ErMoO4Br [P-1] / an optimally tuned hybrid (remark: 4f levels left out) / calculated band gap: 4.5 eV
NaAgGa2O4 [I-4] / HSE06 / calculated band gap: 2.5 eV